First-principles data

1. Hf2BN [P63/mmc, No. 194]: DFT-r2SCAN volumetric mass density 12.80 g/cm^3, cohesive energy 7.29 eV/atom, density of states at the Fermi level 0.242 per eV per atom
2. HfCu6Al6 [Immm]: DFT-r2SCAN modulus of elasticity in shear 87 GPa, Young's modulus (Y) 215 GPa